Computed values

r2SCAN predicts that Ti3Ta7 (space group C2/m) has an average Ti-site bond length (8 nearest neighbors) of 2.856 Å.